Ta6FeAlGa [P-6]
functional: SCAN
density of states N(E) averaged over approximately EF ± 0.2 eV: 0.556 states/eV per atom

NbPt7 [Fm-3m, no. 225]
functional: GGA-PBEsol
density of states N(E) averaged over approximately EF ± 0.2 eV: 1.003 states/eV per atom

Mn4CoPtNi4 [P4/m, no. 83]
functional: r2SCAN+rVV10
remark: not the ground state; doubtful: it relaxed to a cell whose proportions differ from the given one's by over 8%
density of states N(E) averaged over approximately EF ± 0.2 eV: 0.485 states/eV per atom
spin polarisation in the vicinity of the Fermi level: -43.08 %
highest spin moment of any atom: 3.766 Bohr magnetons
M_orb for the most magnetic atomic species: 0.011 Bohr magnetons

Mo3CAs [Cmcm, no. 63], +1% biaxial strain in the (001) plane
functional: MS1
density of states N(E) averaged over approximately EF ± 0.2 eV: 0.745 states/eV per atom

LaCo [P63/mmc], +1% biaxial strain in the (0001) plane
functional: HLE17
density of states N(E) averaged over approximately EF ± 0.2 eV: 0.800 states/eV per atom
average electron speed at the Fermi level: 2.239 10⁵ m/s
spin polarisation in the vicinity of the Fermi level: -38.89 %
highest spin moment of any atom: 1.236 Bohr magnetons

Ti2Ni2Au [P4/mbm, no. 127]
functional: HSE06 hybrid DFT
density of states N(E) averaged over approximately EF ± 0.2 eV: 0.353 states/eV per atom

Co2Ru2GeSi [P4mm]
functional: rev-vdW-DF2+SOC
density of states N(E) averaged over approximately EF ± 0.2 eV: 1.165 states/eV per atom
highest spin moment of any atom: 0.877 Bohr magnetons
magnitude of the largest atomic orbital magnetic moment: 0.074 Bohr magnetons

IrPtAg2Al4 [P4mm, no. 99], +1.5% uniaxial strain along [100]
functional: r2SCAN meta-GGA
density of states N(E) averaged over approximately EF ± 0.2 eV: 0.275 states/eV per atom
E(ε) − E(0): 1.404 meV atom⁻¹
uniaxial stress (tension positive): 1.780 GPa

CoIr3 [Pm-3m, no. 221], +1.2% biaxial strain in the (001) plane
functional: r2SCAN meta-GGA
density of states N(E) averaged over approximately EF ± 0.2 eV: 1.411 states/eV per atom
average electron speed at the Fermi level: 4.021 10⁵ m/s
E(ε) − E(0): 6.907 meV atom⁻¹
average in-plane normal stress (+ tensile, − compressive): 6.753 GPa

RhNiAgTi3 [Amm2, no. 38]
functional: GGA-PBEsol
density of states N(E) averaged over approximately EF ± 0.2 eV: 1.294 states/eV per atom

CoAu5 [P4/mmm, no. 123], +1.5% biaxial strain in the (001) plane
functional: OFR2
density of states N(E) averaged over approximately EF ± 0.2 eV: 0.408 states/eV per atom
spin polarisation in the vicinity of the Fermi level: -33.96 %
highest spin moment of any atom: 1.875 Bohr magnetons
E(ε) − E(0): 2.794 meV atom⁻¹
average in-plane normal stress (+ tensile, − compressive): 1.782 GPa

MnNi5 [P-62m, no. 189], -2.25% biaxial strain in the (0001) plane, other dimensions held
functional: HSE12s
density of states N(E) averaged over approximately EF ± 0.2 eV: 0.360 states/eV per atom
spin polarisation in the vicinity of the Fermi level: -33.39 %
highest spin moment of any atom: 4.204 Bohr magnetons

Cu3Se2 [R32], +2.4% biaxial strain in the (0001) plane
functional: HSE12s
density of states N(E) averaged over approximately EF ± 0.2 eV: 0.505 states/eV per atom

PrNiSi [I4_1md, no. 109]
functional: HSE06 hybrid DFT
density of states N(E) averaged over approximately EF ± 0.2 eV: 0.505 states/eV per atom
spin polarisation in the vicinity of the Fermi level: -0.21 %
highest spin moment of any atom: 2.009 Bohr magnetons

CoPt2Cu2Al [Fmm2, no. 42], at 3 GPa
functional: DFT-LDA
density of states N(E) averaged over approximately EF ± 0.2 eV: 0.834 states/eV per atom
spin polarisation in the vicinity of the Fermi level: -26.46 %
highest spin moment of any atom: 0.875 Bohr magnetons

Sc2Ni4AlSi3 [P-4m2, no. 115]
functional: r2SCAN meta-GGA
density of states N(E) averaged over approximately EF ± 0.2 eV: 0.545 states/eV per atom

AuSn [Pm-3m, no. 221]
functional: DFT-LDA
density of states N(E) averaged over approximately EF ± 0.2 eV: 0.415 states/eV per atom

Zr2BN [Cmcm, no. 63]
functional: AM05
density of states N(E) averaged over approximately EF ± 0.2 eV: 0.291 states/eV per atom

Hf5Bi4 [I4/m, no. 87], -1.6% biaxial strain in the (001) plane
functional: DFT-LDA
density of states N(E) averaged over approximately EF ± 0.2 eV: 1.154 states/eV per atom

TiMoReTe6 [Cm]
functional: BEEF-vdW
density of states N(E) averaged over approximately EF ± 0.2 eV: 0.313 states/eV per atom

TiAlMo5 [Fmm2, no. 42], at 1.5 GPa
functional: HSE06 hybrid DFT
density of states N(E) averaged over approximately EF ± 0.2 eV: 0.527 states/eV per atom

Hg2ZnTe3 [Immm]
functional: r2SCAN+rVV10
density of states N(E) averaged over approximately EF ± 0.2 eV: 0.506 states/eV per atom

Fe2Co3Ge [P-3m1, no. 164]
functional: WC
density of states N(E) averaged over approximately EF ± 0.2 eV: 0.853 states/eV per atom
spin polarisation in the vicinity of the Fermi level: -58.44 %
highest spin moment of any atom: 2.761 Bohr magnetons

Ag2Ni [P-3m1, no. 164], on the lattice of Pt2Ni
functional: vdW-DF2
density of states N(E) averaged over approximately EF ± 0.2 eV: 0.750 states/eV per atom
average electron speed at the Fermi level: 4.119 10⁵ m/s

Sc4CP2 [I4/mmm, no. 139]
functional: WC
density of states N(E) averaged over approximately EF ± 0.2 eV: 0.828 states/eV per atom

HfTiNbGa [P4mm, no. 99], on the lattice of HfTiNbSn
functional: HSE06 hybrid DFT
density of states N(E) averaged over approximately EF ± 0.2 eV: 0.805 states/eV per atom
average electron speed at the Fermi level: 3.890 10⁵ m/s

Mg4IrPtAl2 [P-6m2], +2% biaxial strain in the (0001) plane
functional: HSEsol
density of states N(E) averaged over approximately EF ± 0.2 eV: 0.367 states/eV per atom

Ru3PtNi2 [Cmmm, no. 65]
functional: SCAN
density of states N(E) averaged over approximately EF ± 0.2 eV: 1.495 states/eV per atom

ScCuZnAl [F-43m]
functional: r2SCAN meta-GGA
density of states N(E) averaged over approximately EF ± 0.2 eV: 0.267 states/eV per atom
average electron speed at the Fermi level: 8.671 10⁵ m/s
Hill shear modulus: 54.46 GPa
Hill-averaged Young's modulus: 139.7 GPa
second-order elastic constant C11: 150.2 GPa
second-order elastic constant C12: 85.26 GPa

α-MoB2 [P6/mmm], -1% uniaxial strain along [1-100]
functional: GGA-PBEsol
density of states N(E) averaged over approximately EF ± 0.2 eV: 0.480 states/eV per atom
average electron speed at the Fermi level: 6.589 10⁵ m/s
E(ε) − E(0): 1.389 meV atom⁻¹
uniaxial stress (tension positive): -5.019 GPa

Y2Mn3CoSi4 [P-4m2, no. 115]
functional: GGA-PBEsol
density of states N(E) averaged over approximately EF ± 0.2 eV: 0.692 states/eV per atom
spin polarisation in the vicinity of the Fermi level: -41.44 %
highest spin moment of any atom: 2.035 Bohr magnetons

PrPtPdIn [P63mc]
functional: MS-PBEl
density of states N(E) averaged over approximately EF ± 0.2 eV: 0.636 states/eV per atom
spin polarisation in the vicinity of the Fermi level: 26.93 %
highest spin moment of any atom: 1.955 Bohr magnetons